Computed values

crystal; space group; system; method; remark; result; experiment
eulytine-type bismuth germanate; -; In_Ge, 1 in 6; HISS; -; "calculated largest E_g near the Fermi energy 4.990 eV; calculated E_LUMO − E_HOMO 0.000 eV; total spin moment per cell 1 μ_B; largest on-site spin moment 0.073 μ_B"; undoped Bi4Ge3O12 (eulytite, I-43d): band gap 4.1 eV (298 K, approximate value)
hexagonal InAl₂C; P6₃/mmc; Ga_In, 1 in 8; r²SCAN+rVV10+SOC; -; mean density of states in a window of roughly ±0.4 eV centred on E_F 0.159 states/eV per atom; -
tetragonal MgAg₅Zn₂; I4/mcm; V_Zn[0], 32-atom cell, from the pure elements; r²SCAN+SOC; doubtful: it includes the strain energy of another functional's geometry; defect formation enthalpy ΔH_f 0.41 eV; -
monoclinic V₅Pd₇; C2/m; -; MEAM (force field); without LO-TO splitting; ω_max(Γ) 261 cm^-1; -
LaAg8Te6; R-3; -; r²SCAN; -; "mean density of states in a window of roughly ±0.4 eV centred on E_F 0.401 states/eV per atom; isotropic shear modulus μ (Hill approximation) 10.56 GPa; aggregate Young's modulus Y (VRH) 27.82 GPa; elastic stiffness coefficient c11 40.00 GPa; elastic stiffness coefficient c12 19.41 GPa; elastic stiffness coefficient c13 16.29 GPa"; -
Ni3CuAl2; P4/mmm; -; LDA; -; V/N 11.1 A^3/atom; -
orthorhombic CuHg₂GaSe₄; Fmm2; -; HSE06; -; calculated energy gap 0.49 eV; -
monoclinic ScSbO₄; P2₁/c; (001) surface plane, 10.5 Å film; SCAN+rVV10; -; ionization potential 7.14 eV; -
La3Y2ScO9; Cm; Zr substituting for Y (site 2 of 2), 1 in 4; PBEsol; -; "calculated largest E_g near the Fermi energy 3.207 eV; calculated E_LUMO − E_HOMO 0.308 eV"; -
monoclinic Au₅Ag₂; C2/c; -; PBEsol; -; mean density of states in a window of roughly ±0.4 eV centred on E_F 0.281 states/eV per atom; -
orthorhombic Y₄ZnGa₃; Imm2; (010) surface plane, 10.7 Å film; r²SCAN; -; E_vac − E_F 3.39 eV; -
triclinic ZnVO₃; P-1; (001) surface plane, 19.9 Å film; HSE06; -; calculated energy gap 2.95 eV; -
rhombohedral Ba₂SrNb₂O₈; R-3m; -; MS2; doubtful: it includes the strain energy of another functional's geometry; mixing energy relative to Ba₃Nb₂O₈ and Sr₃Nb₂O₈ in the R-3m structure 16.09 meV atom⁻¹; -
IrRh5Pt4; P4/mmm; -; SevenNet-l3i5 (machine-learned potential); -; "elastic stiffness coefficient c44 102.1 GPa; Poisson's ratio from the Hill-averaged bulk and shear moduli 0.363"; -
tetragonal HfFe₄Ge₆; I-42m; (001) surface plane, 8.6 Å film; r²SCAN; -; E_vac − E_F 5.11 eV; -
rhombohedral Ta₂Co₃Au₂; R-3m; -; MACE-MPA-0 (machine-learned potential); without LO-TO splitting; ω_max(Γ) 211 cm^-1; -
monoclinic PdAu₂Sn₄; C2/m; (010) surface plane, 8.3 Å film; PBEsol; -; E_vac − E_F 4.42 eV; -
monoclinic Sb₂OSSe; C2/m; isolated sheet, 2 layers; HSE06+D3; -; calculated smallest direct gap 2.269 eV; -
monoclinic In₄AlN₂As₃; Cm; Sn_In (next to 4 As), 1 in 12; vdW-DF-cx; -; mean density of states in a window of roughly ±0.4 eV centred on E_F 0.116 states/eV per atom; -
VWCr2; Fm-3m; (110) surface, 8.3 Å film; r²SCAN; -; mean density of states in a window of roughly ±0.2 eV centred on E_F 0.829 states/eV per atom; -
tetragonal Mg₃Pd₁₂Al; P4/mmm; V_Pd[0] (site 4 of 5), 32-atom cell, from the pure elements; r²SCAN-L; doubtful: it includes the strain energy of another functional's geometry; defect formation enthalpy ΔH_f 1.06 eV; -
trigonal BaLaZn₂Si₂; P-3m1; Rb_Ba, 25% Rb; TM; -; mean density of states in a window of roughly ±0.4 eV centred on E_F 0.454 states/eV per atom; -
Y10Ga3Bi3; P-62m; Lu substituting for Y (next to 3 Bi, 2 Ga and 10 Y), 1 in 20; PBEsol; -; substitution energy 0.25 eV; -
monoclinic Hf₂Ti₃VN₆; Pm; -; HSE06; -; "mean density of states in a window of roughly ±0.4 eV centred on E_F 0.251 states/eV per atom; spin polarisation in the vicinity of the Fermi level -8.45 %; largest on-site spin moment 2.005 μ_B"; -
monoclinic Sc₄GeO₈; C2/m; -; LDA; -; calculated smallest direct gap 3.500 eV; -
cubic Ca₂AuGa; Fm-3m; (110) surface plane, 10.2 Å film; rMS-RPBEl; doubtful; mean density of states in a window of roughly ±0.2 eV centred on E_F 0.657 states/eV per atom; -
V5Cu; Cmmm; -; PBEsol; -; "mean density of states in a window of roughly ±0.2 eV centred on E_F 1.208 states/eV per atom; isotropic shear modulus μ (Hill approximation) 56.46 GPa; aggregate Young's modulus Y (VRH) 154.3 GPa; Poisson's ratio from the Hill-averaged bulk and shear moduli 0.366; longitudinal acoustic velocity (polycrystalline average) 6.208 km s⁻¹; transverse acoustic velocity v_T in polycrystalline form 2.850 km s⁻¹"; -
TaMoSi; -; (010) film, about 12 Å thick ({100} on the underlying tetragonal axes), with Nb for the outermost Ta; r²SCAN; -; mean density of states in a window of roughly ±0.2 eV centred on E_F 0.787 states/eV per atom; -
rhombohedral Ba₃FeO₄; R-3c; V_O[0] (next to 1 Fe), 32-atom cell; r²SCAN; doubtful; calculated largest E_g near the Fermi energy 0.789 eV; -
triclinic Ti₅Mo; P-1; V_Mo[0], 36-atom cell, Mo-rich; r²SCAN+SOC; doubtful: it includes the strain energy of another functional's geometry; defect formation enthalpy ΔH_f 2.51 eV; -
monoclinic Bi₃PS₃; P2₁/m; -; mTASK; -; electron effective mass m* 0.15 m_e; -
orthorhombic Ti₂GeO₆; C222; -; rigid-ion Morse (force field); -; Debye temperature from elastic constants 338.6 K; -